{"compound": "Ag5MgPd6", "space_group": "#65", "method": "EAM (force field)", "remark": "doubtful: it relaxed to a cell whose proportions differ from the given one's by over 8%", "lowest optical phonon frequency at Γ (imaginary shown as negative) [cm^-1]": 79.12}
{"compound": "kesterite copper zinc germanium sulfide", "space_group": "#82", "system": "point defect Ir_Zn, 1 in 4", "method": "MS0", "total magnetization of the cell [μB]": 3, "maximum local spin moment [μB]": 1.357}
{"compound": "spinel MgV2O4", "space_group": "Fd-3m", "system": "Ru substituting for Mg, 1 in 4", "method": "PBEsol", "remark": "not the ground state; doubtful", "electronic DOS in a window of about ±0.4 eV centered on the Fermi energy [states/eV per atom]": 0.698, "spin polarisation of the electronic states near the Fermi level [%]": 73.35, "total magnetization of the cell [μB]": 11.52, "maximum local spin moment [μB]": 1.828}
{"compound": "CsGaS3", "space_group": "#14", "system": "point defect In_Ga, 1 in 8", "method": "PBEsol", "substitution energy E_sub [eV]": 0.65}
{"compound": "Cd2Te3Zn", "space_group": "#9", "system": "point defect Cu_Cd (site 1 of 2), 1 in 12", "method": "LDA", "theoretical widest band gap in the vicinity of the Fermi level [eV]": 0.645, "theoretical HOMO-LUMO energy gap ΔEHL [eV]": 0.000}
{"compound": "Co2Cu2NiRu3", "space_group": "#21", "method": "PBEsol", "electronic DOS in a window of about ±0.4 eV centered on the Fermi energy [states/eV per atom]": 1.340, "spin polarisation of the electronic states near the Fermi level [%]": -14.15, "maximum local spin moment [μB]": 1.002}
{"compound": "AgO6Sr2W", "space_group": "#12", "system": "point defect Ca_Sr, 1 in 6", "method": "r²SCAN+D3(BJ)-ATM", "electronic DOS in a window of about ±0.4 eV centered on the Fermi energy [states/eV per atom]": 0.222}
{"compound": "ordered chalcopyrite zinc tin phosphide", "system": "point defect Hf_Zn, 1 in 8", "method": "PBEsol", "substitution energy E_sub [eV]": 0.87}
{"compound": "Al3B5N5P3", "space_group": "#8", "method": "r²SCAN+D3(BJ)-ATM", "mh* (harmonic average over directions) [mₑ]": 0.467}
{"compound": "Pt2AgGa", "space_group": "P4/mmm", "system": "neutral Ag-on-Ga antisite, 32-atom cell", "method": "r²SCAN", "average nearest-neighbor outward relaxation at the defect site [Å]": 0.043, "maximum host-atom displacement [Å]": 0.107}
{"compound": "Cu2GaMg3Y3(10-10) surface", "space_group": "#189", "system": "19.3 Å film", "method": "PET-OMat-S (machine-learned potential)", "E_surf [J/m^2]": 1.04}
{"compound": "AlCr3", "space_group": "#223", "system": "point defect Sn_Al, 1 in 8", "method": "LDA", "electronic DOS in a window of about ±0.4 eV centered on the Fermi energy [states/eV per atom]": 0.701}
{"compound": "Mg2Nb2O7", "space_group": "#12", "method": "r²SCAN+rVV10", "average volume per atom [Å^3/atom]": 13.4}
{"compound": "Fe6Hf7V6W4Zr", "space_group": "#160", "method": "PBEsol", "average volume per atom [Å^3/atom]": 15.3}
{"compound": "MoV4", "system": "(0001)-oriented slab, about 9 Å thick ({111} on the underlying cubic axes), with Ta for the outermost V", "method": "PBEsol", "theoretical energy gap [eV]": 0.00}
{"compound": "LiDySe2", "space_group": "R-3m", "system": "(11-20) surface, 4.0 Å film", "method": "PBEsol+D3(BJ)+U", "electron affinity χ [eV]": 3.10}